Calculations on oxygen at the nitrogen position (next to 6 Ti) in Ti5Hf2C2N5 in P-1, No. 2 (sublattice concentration 1/10) with DFT-r2SCAN yield a substitutional energy of -1.7 eV. Calculations on tantalum at the niobium position (4-fold site) in Nb3S in C2, No. 5 (sublattice concentration 1/24) with r2SCAN+SOC (remark: doubtful: it includes the strain energy of another functional's geometry) yield a substitutional energy of 0.4 eV.